Calculated properties

Task: estimate the DFT-PBEsol result for the Cs2NH5(010) surface in No. 8 (slab thickness = 4.4 Å).
Answer: ionization energy 3.17 eV

Task: estimate the HSE12s result for the (110) surface of CdSn4Te5 in I4 (20.9 Å film) (remark: doubtful: this k-mesh is coarse for a metal).
Answer: ionization energy 4.48 eV

Q: What does HISS give for the RbNa2Bi(110) surface in No. 225 (slab thickness = 8.5 Å)?
A: The ionization energy is 3.32 eV.

Q: What does DFT-r2SCAN give for the Al5NP3As(010) surface in No. 44 (slab thickness = 5.7 Å)?
A: The ionization energy is 5.13 eV.

Q: What does DFT-PBEsol give for the (100) surface of KSnH in Ama2 (9.3 Å film)?
A: The ionization energy is 3.13 eV.

Q: What does DFT-HSE06 give for the (010) surface of MgCd3SSe3 in Cm (8.5 Å film)?
A: The ionization energy is 6.57 eV.

Q: What does DFT-PBEsol give for the (001) surface of SrSeO3 in P21/m (12.5 Å film)?
A: The ionization energy is 5.64 eV.

Q: What does vdW-DF2 give for the (100) surface of PbSnO3 in C2/m (12.6 Å film)?
A: The ionization energy is 6.94 eV.

Q: What does DFT-PBEsol give for the Ca2AsI(11-20) surface in No. 166 (slab thickness = 8.7 Å)?
A: The ionization energy is 3.88 eV.

Task: estimate the vdW-DF2 result for the point defect Sb_Pt (next to 6 S) in a sheet of Pt3SeS5 (substitution level 1/9) (remark: doubtful).
Answer: ionization energy 4.98 eV

Task: estimate the vdW-DF2 result for the B4P2AsSb(11-20) surface in No. 160 (slab thickness = 6.7 Å).
Answer: ionization energy 5.52 eV

Task: estimate the DFT-r2SCAN result for the point defect Cd_Zn in a sheet of ZnMoO4 (zinc molybdenum oxide) (substitution level 1/6) (remark: doubtful).
Answer: ionization energy 7.83 eV

Task: estimate the DFT-HSE06 result for the RbAuSeS2(100) surface in No. 15 (slab thickness = 9.1 Å) (remark: doubtful: the cells may differ in a second way, such as a distortion that only some of them made, so their differences needn't come from the stated change).
Answer: ionization energy 5.35 eV

Task: estimate the DFT-PBEsol result for the YAgS2(100) surface in No. 5 (slab thickness = 6.6 Å).
Answer: ionization energy 5.78 eV

Q: What does rVV10 give for a two-dimensional structure of ScSbSeTe2 in No. 12 (layer number N = 1)?
A: The ionization energy is 5.34 eV.

Q: What does r2SCAN+D3(BJ)-ATM give for the (11-20) surface of Sr3SSe2 in P-3m1 (4.3 Å film)?
A: The ionization energy is 4.76 eV.

Q: What does DFT-PBEsol give for the HfPt2O6(10-11) surface in No. 162 (slab thickness = 12.5 Å)?
A: The ionization energy is 6.00 eV.

Task: estimate the DFT-PBEsol result for the (010) surface of ZnTiN2 in Pna21 (16.2 Å film).
Answer: ionization energy 4.53 eV

Q: What does DFT-r2SCAN give for the KTlCdSnTe4(010) surface in No. 23 (slab thickness = 4.2 Å)?
A: The ionization energy is 5.54 eV.

Task: estimate the r2SCAN+rVV10 result for the CaZnAs(010) surface in No. 12 (slab thickness = 4.2 Å).
Answer: ionization energy 3.15 eV

Q: What does DFT-HSE06 give for a (100)-oriented surface of Ca2SnO4 (dicalcium stannate) in No. 55 (slab thickness = 8.6 Å)?
A: The ionization energy is 6.54 eV.

Q: What does r2SCAN+D3(BJ) give for a two-dimensional structure of SnGeSe4 in No. 15 (2 ML)?
A: The ionization energy is 6.09 eV.

Task: estimate the DFT-r2SCAN result for the KGdS2(11-20) surface in No. 166 (slab thickness = 6.1 Å).
Answer: ionization energy 4.31 eV

Q: What does DFT (LDA) give for the BaMgGe(110) surface in No. 198 (slab thickness = 15.3 Å)?
A: The ionization energy is 2.74 eV.